Simulation summary

DFT-r2SCAN gives an O atom (bonded to 3 Ga; 3.38 Å from the defect) at interstitial H (charge -1; as H on metal; nearest metals Ga at 1.6 Å, Ga at 1.9 Å, Ga at 2.9 Å, Ga at 3.0 Å and Ga at 3.4 Å) in am-Ga2O3 (remark: such values missed their lab check; a learned potential made the glass; usually not the lowest form at this charge; includes a lasting rearrangement of the glass) an oxygen-17 quadrupolar coupling C_Q of 6.22 MHz and a η (EFG) of 0.28.

TASK predicts that an O vacancy with added NH near the interface of SiO2 on the polar faces of 4H-SiC (model 3) (depth 0.8 Å in a-SiO2 from interface 1, on Si-face 4H-SiC (0001)) (remark: one site in one model; one charge is only metastable; the passivant doesn't stay bonded at the defect; its rebonding leaves an atom further out short of a bond; the same calculation in HSE06 missed its lab check) has a thermodynamic charge-state transition energy (+1/0) measured from the valence band top of 4H-SiC of -1.23 eV and a thermodynamic charge-state transition energy (0/-1) measured from the valence band top of 4H-SiC of 3.35 eV.

ωB97X-D3(BJ) predicts that the product complex of the gas-phase ligand exchange W((CH3)3CN)2(N(CH3)2)2 + Si2H6 → WH((CH3)3CN)2(N(CH3)2) + CH3N(CH3)SiH2SiH3 (spin multiplicity 1) has a d(W–N) for the bond broken by the reaction of 2.47 Å, a Mayer bond order for the tungsten–nitrogen bond that undergoes cleavage in the reaction of 0.26, a d(Si–H) for the bond broken by the reaction of 3.05 Å, a Mayer bond order for the silicon–hydrogen bond that undergoes cleavage in the reaction of 0.00, a r_W–H (bond formed during the reaction) of 1.75 Å and a tungsten-hydrogen bond order from Mayer analysis for the bond that the reaction forms of 0.92.

DFT-PBEsol predicts that Zn_2/TaC(100) (clean surface) (unreacted adsorbed state) (remark: the same calculation in r2SCAN+rVV10 missed its lab check) has a relative energy of the upright or heaped isomer with respect to the flat-lying isomer of 1.00 eV.

DD-PBE0 on HSE06 geometries gives technetium incorporated on the titanium sublattice in rutile O2Ti (space group P42/mnm) (charge +1, spin 1, about C2 symmetry, nucleus: O with 1 Tc at 1.90 Å and 2 Ti at 2.03 to 2.07 Å, 1.9 Å from the atom with the most spin, mean of 2 alike) a ¹⁷O hyperfine coupling (A_xx + A_yy + A_zz)/3 of 0.90 MHz, an anisotropic ¹⁷O hyperfine coupling constant b (A∥ = a + 2b) of -6.10 MHz, a ¹⁷O quadrupole coupling constant of -1.64 MHz and a net spin within the atom's Voronoi cell of 0.042 electrons.

rev-vdW-DF2 gives SiH3 on Co/Si-terminated CoSi(100) with 0.6 iPr-dad nm⁻² preadsorbed (1.56 nm² cell, iPr-dad: 1,4-diisopropyl-1,4-diazabutadiene) (remark: this method missed its lab check on clean surfaces; the clean surface's cell may differ in width) a change in adsorption energy relative to the clean surface (positive = weaker binding) of -0.18 eV.

DD-r2SCAN predicts that oxygen on the nitrogen site in sinoite (N2OSi2) (spin magnetic moments of 1 and 0 μB in charge states 0 and -1, respectively, metastable in charge state -1) (remark: one charge is never the lowest (negative U); such values missed their lab check) has a ΔE_rel at q = 0, initial geometry q = -1 of 1.52 eV, a Huang–Rhys factor on the q = 0 potential energy surface, starting from the q = -1 structure of 27, an effective harmonic phonon energy of the q = 0 potential energy curve in the 0/-1 configuration coordinate diagram of 51 meV, a ΔE_rel at q = -1, initial geometry q = 0 of 1.55 eV, a Huang–Rhys factor on the q = -1 potential energy surface, starting from the q = 0 structure of 26 and an effective harmonic phonon energy of the q = -1 potential energy curve in the 0/-1 configuration coordinate diagram of 53 meV.

r2SCAN with HSE06 band edges predicts that I on P's site in Ga3AlP4 (space group P-43m) (an ordered alloy) has a (+2/0) thermodynamic transition level above the valence band edge of 1.75 eV and a (+2/0) thermodynamic transition level below the conduction band edge of 0.54 eV.

optB88-vdW//rev-vdW-DF2 gives the elementary step SiH4* → SiH3* + H* on the Cl-precovered (8.8 per nm²) Si-terminated RhSi(011) surface of MnP type, axes b < a < c (cell cross-section 1.58 nm^2) (remark: the same calculation in rev-vdW-DF2 missed its lab check on clean surfaces' barriers; the saddle is mainly another motion than the bond's breaking; it binds differently on the clean surface) a transition-state destabilization relative to the clean surface, both energies referenced to the gas (positive = less stable) of 0.46 eV.

RPBE//r2SCAN+rVV10 gives the reaction MoOCl4 → MoOCl3* + Cl* (dissociative adsorption) on bare Al(111) (1.10 nm² cell) (remark: not checked against measurements) a ΔE_ads before reaction (negative if bound) of -1.71 eV.

HSE06 + one-dimensional multiphonon theory gives the selenium vacancy in 2H-Se2W (M_tot = 0 μ_B at q = 0, M_tot = 1 μ_B at q = -1) (remark: from an extrapolated curve; such values missed their lab check badly, and real capture can be far faster) an electron capture cross-section σ_n at 300 K via direct multiphonon emission, defect charge q = 0 before capture of 4.9e-16 cm², an electron capture cross-section σ_n at 150 K via direct multiphonon emission, defect charge q = 0 before capture of 1.3e-16 cm², an electron capture cross-section σ_n at 450 K via direct multiphonon emission, defect charge q = 0 before capture of 7.8e-16 cm², an electron capture coefficient C_n at 300 K by direct multiphonon capture, initial charge state 0 of 8.7e-09 cm³/s and an E_σ for electron capture near 300 K, initial charge state q = 0 of 0.04 eV.

LAK on r2SCAN geometries predicts that an O atom (bonded to 4 In; 3.93 Å from the defect) at an O vacancy (charge 0; the missing O was bonded to 1 In, 1 Ga and 2 Zn; nearest metals Ga at 1.5 Å, Zn at 1.7 Å, Zn at 2.1 Å, In at 2.4 Å and Zn at 3.4 Å) in amorphous indium gallium zinc oxide with an atomic ratio of In:Ga:Zn = 4:2:3 (remark: such values missed their lab check; a learned potential made the glass) has an oxygen-17 quadrupolar coupling C_Q of 2.25 MHz.

ωB97M-V/SMD//B3LYP-D4 predicts that the reaction of OH⁻ with SiF3-SiH2CH3 in water breaking the Si-Si bond (cluster model of carbon-doped Si) (with 3 extra explicit water molecules and 1 M etchant, via an associative route) (remark: this method missed its lab check; the change with temperature is unreliable) has an activation free energy at 80 °C (largest rise from the reactants or any earlier minimum) of 96.0 kJ/mol and a common logarithm of the transition-state theory (TST) rate per bond per second in 1 molar etchant at 80 °C of -1.3.

DFT-r2SCAN predicts that the complex formed by a hydrogen interstitial defect and the indium vacancy in GaInO4Zn (space group P2/m) (ordered-cation cell, In site, coordination number 6 (O), d_avg = 2.19 Å, M = 1 μB (q = +1), M = 0 μB (q = 0)) (remark: one charge is never the lowest (negative U); the spin is unsure; this method missed its lab check) has a (+1/0) thermodynamic transition level above the valence band edge of 0.46 eV and a (+1/0) thermodynamic transition level below the conduction band edge of 1.33 eV.

r2SCAN-D4/SMD//B3LYP-D4 predicts that aqueous hydrolysis of the silicon–nitrogen bond by H2O in silicon nitride modeled as the SiF3-NHSi(NH2)3 cluster (pure water, 3 explicit water molecules added, via the associative pathway) (remark: this method missed its lab check; ωB97M-V's Si-N barriers are far below those from measured etch rates) has an activation free energy at 25 °C (largest rise from the reactants or any earlier minimum) of 42.9 kJ/mol and a base-10 logarithm of the per-bond Eyring rate (s⁻¹) in neat water at 25 °C of 5.3.

r2SCAN on r2SCAN+rVV10 geometries gives a Cl atom (in BCl2; bonded to B, and to Zn of the surface) of reacted BCl3 (split into BCl2 (on O and Zn) and Cl (on Zn)) on clean (10-10) surface of wurtzite ZnO (coverage 0.75 × 10¹⁴ cm⁻²) (remark: other products may be lower) a ground-state Bader charge of Cl of -0.68 e, a net Bader charge of the core-ionized chlorine atom, core-hole charge included of 0.03 e and an extra electrons in the adsorbate's Bader volumes with the core hole relative to the ground state (overestimate of charge transfer) of 0.21.

r2SCAN+rVV10//rev-vdW-DF2 predicts that the reaction Ir(hfac)(CO)2* → Ir(CF3C(O)CC(CF3)O)(CO)2* + H* on Ir(100) (hfac: hexafluoroacetylacetonate) (remark: the same calculation in rev-vdW-DF2 missed its lab check; it probably has a faster way to split) has an activation energy from the adsorbed reactant of 0.55 eV and a transition-state energy relative to the gas-phase reactant of -3.69 eV.

rev-vdW-DF2//r2SCAN+rVV10 predicts that the reaction SiH2(g) + H* → SiH3* (insertion in a surface bond) at a surface In atom on H-covered (0001) surface of InN (three-quarters of the surface atoms H-terminated, A = 1.30 nm² per cell) (remark: not checked against measurements; a structure isn't fully relaxed; the path's product lies well above the lowest) has an E_rxn (product vs. separated reactants) of -1.97 eV.

r2SCAN+rVV10 gives cleavage on the (0001) plane of S2Zr (space group P-3m1) (1T, interplanar spacing at the cut 2.97 Å, S outermost on both halves) (remark: on a k-mesh that may miss the band edges) a calculated bandgap at a rigid opening displacement of 1.05 Å of 1.34 eV, a calculated bandgap at a rigid opening displacement of 1.4 Å of 1.37 eV, a calculated bandgap at a rigid opening displacement of 1.9 Å of 1.40 eV, a calculated bandgap at a rigid opening displacement of 2.6 Å of 1.42 eV and a calculated bandgap at a rigid opening displacement of 3.6 Å of 1.42 eV.

DFT-r2SCAN predicts that a-In-Sn-O (In:Sn = 5:1) containing an H_i defect (Fermi level at the conduction band edge, relative to ½H2) (remark: a learned potential made the glass; not checked against measurements) has a standard deviation among samples of the formation energy at the energetically most favorable site, charge +1 of 0.11 eV and a between-sample standard deviation of the formation energy at the energetically most favorable site for charge -1, with the -1 state restricted to the hydride of 0.34 eV.

DD-PBE0 on HSE06 geometries gives the complex formed by carbon incorporated on the oxygen sublattice and carbon incorporated on the oxygen sublattice in sapphire (Al2O3) (charge 0, spin 1, about C1 symmetry, nucleus: Al with 5 O at 1.87 to 2.02 Å and 1 C at 1.97 Å, 2.78 Å from the atom with the most spin) (remark: the isotropic part lacks core polarization) an isotropic hyperfine parameter a for ²⁷Al of 90.1 MHz and an axial part b of the aluminum-27 hyperfine interaction (A∥ = A_iso + 2b) of 5.72 MHz.

DFT-r2SCAN gives an O atom (bonded to 3 In and 1 Ga; 3.12 Å from the defect) at an O vacancy holding one H (charge -1; as H on metal; the missing O was bonded to 2 In and 1 Ga; nearest metals Ga at 1.9 Å, In at 2.1 Å, In at 2.3 Å, In at 3.2 Å and Ga at 3.3 Å) in amorphous In-Ga oxide (In:Ga = 2:1) (remark: such values missed their lab check; a learned potential made the glass; metals trap two of the electrons, and in HSE06 such forms are almost never as stable as charge +1; the sign means little, as η is near 1) an oxygen-17 quadrupolar coupling C_Q of 1.77 MHz and a η (EFG) of 0.92.

RPBE on rescaled r2SCAN geometries predicts that a free-standing 1.13 nm thick (11-20) film of MoP (space group P-6m2) (7 atomic planes, ordered array of 5.6 H adatoms per nm² on the upper surface) (remark: this method missed its lab check on elements' work functions) has a mean work function φ (upper and lower surfaces) of 4.59 eV.

DFT-HSE06 gives Bi on Si's site next to interstitial F in diamond cubic Si (space group Fd-3m) (in its lowest form at each charge) a defect relaxation volume for q = 0 of 22.7 Å³, a biaxial strain coefficient of the formation energy, (001) plane, tensile strain positive, charge state q = 0 of -175 meV/%, a lowest slope of formation energy vs. tensile strain among defect orientations, uniaxial stress along [110], charge 0 of -83 meV/% and a highest slope of formation energy vs. tensile strain among defect orientations, uniaxial stress along [110], charge 0 of -80 meV/%.

r2SCAN+rVV10 predicts that the reaction GeH4(g) → GeH3* + H* (dissociative adsorption) at the two atoms of one dimer (bare Si and bare Si) on 3C-SiC(001)-2×1 with the rest of the surface covered by H (periodic surface cell, 1.52 nm²) has a ZPE correction to the activation barrier, relative to the adsorbed state of -0.03 eV, a ZPE correction to the transition state energy, referenced to the separated reactants of 0.02 eV, a ZPE(adsorbed state before reaction) − ZPE(separated reactants) of 0.06 eV and a ΔE_ZPE of the product state, referenced to the separated reactants of 0.10 eV.

HSE06 on r2SCAN geometries gives an H atom (of a hydroxyl; nearest O at 1.016 and 1.51 Å; its O has Zn at 2.07 Å (which has 4 O), In at 2.22 Å (6 O), In at 2.35 Å (6 O)) at interstitial H (charge -1; as a hydroxyl; nearest metals Zn at 2.2 Å, Zn at 2.4 Å, In at 2.5 Å, Zn at 2.7 Å and In at 2.7 Å) in amorphous In-Ga-Zn oxide (In:Ga:Zn = 5:1:6) (remark: such values missed their lab check, which had only other elements; a learned potential made the glass; it may ionize in a larger cell; metals trap two of the electrons, and in HSE06 such forms are almost never as stable as charge +1) a nuclear quadrupole coupling constant C_Q of ²H of 0.155 MHz and a η (EFG) of 0.07.

HSE06 (partly with r2SCAN force constants) + T-matrix and Boltzmann transport predicts that a hydrogen interstitial defect in monoclinic O2Zr (defects of charge +1 at 1×10²⁰ cm⁻³, 300 K, single-mode relaxation time approximation, no scattering by free electrons or holes) (remark: the same calculation in r2SCAN missed its lab check on dopants that give free carriers; the defect's scattering is probably a little low; the host's anharmonic force constants fit less well than usual) has a Λ_ph at 50% cumulative κ_ph of 27 nm.

RPBE//rev-vdW-DF2 predicts that NiCl2* → NiCl* + Cl* on Ni-precovered Ni/Si-terminated NiSi(111) (7.8 Ni/nm²) (cell cross-section 1.16 nm^2) (remark: the barrier may be too high, as the path starts above the reactants' lowest state; the saddle has no imaginary mode on a rigid slab; the clean surface's value is doubtful) has a transition-state destabilization relative to the clean surface, both energies referenced to the gas (positive = less stable) of -0.25 eV.

r2SCAN+rVV10 on rescaled rev-vdW-DF2 geometries gives Nb in place of one Mo atom 3.1 Å below the Si-terminated tetragonal MoSi2(112) surface (remark: the same calculation in rev-vdW-DF2 missed its lab check on pure metals) a substitutional energy of Nb at the Mo site (μ_Nb and μ_Mo from the pure solids) of 0.22 eV and an energy of the impurity at this site relative to the same kind of site 5.0 Å deep (negative means more stable here) of -0.09 eV.

r2SCAN+rVV10//rev-vdW-DF2 predicts that scission of surface-bound Mo(PF3)6 into surface-bound Mo(PF3)5 and PF3 on Mo(110) predosed with N to 4.6 atoms/nm² (cell cross-section 1.75 nm^2) (remark: this method puts whole depositions too far uphill; the layer rearranges into a higher form than its reference, and a lower one may exist; an adsorbed state may be short-lived; the search may have missed a lower arrangement of the layer) has a surface reaction energy ΔE, each adsorbate in its own cell of -2.70 eV.

LAK on r2SCAN geometries gives an H atom (of a hydroxyl; nearest O at 0.970 and 2.13 Å; its O has In at 2.16 Å (which has 6 O), In at 2.22 Å (5 O), In at 2.46 Å (6 O)) at interstitial H (charge +1; as a hydroxyl; nearest metals In at 2.5 Å, In at 2.6 Å, In at 2.6 Å, In at 2.8 Å and In at 3.1 Å) in amorphous indium gallium zinc oxide with an atomic ratio of In:Ga:Zn = 10:1:1 (remark: such values missed their lab check, which had only other elements; a learned potential made the glass; includes a lasting rearrangement of the glass) a nuclear quadrupole coupling constant C_Q of ²H of 0.284 MHz and a η (EFG) of 0.04.

ωB97X-D3(BJ) gives the insertion RhH(CO)4(g) + SiCl2(g) → Rh(SiHCl2)(CO)4(g) an activation entropy ΔS‡ at 298 K and 1 bar for the singlet pathway from isolated reactants of -168.3 J/(mol K) and a ZPE contribution to ΔH‡ relative to the separated reactants on the singlet surface of -1.2 kJ/mol.